First-principles data

Compound & System & Method & Remark & Electric quadrupole interaction constant C_Q(⁶⁷Zn) [MHz] & EFG tensor asymmetry \\
\hline
low-density a-InGaZnO$_{4}$ model with ρ = 5.53 g·cm⁻³ & Zn atom (bonded to 4 O; 3.56 Å from the defect) at interstitial H (charge -1; as H on metal; nearest metals Ga at 1.5 Å, Ga at 2.5 Å, Ga at 2.6 Å, Zn at 3.2 Å and Ga at 3.4 Å) & r²SCAN & such values missed their lab check; a learned potential made the glass; usually not the lowest form at this charge; includes a lasting rearrangement of the glass & -19.0 & 0.85 \\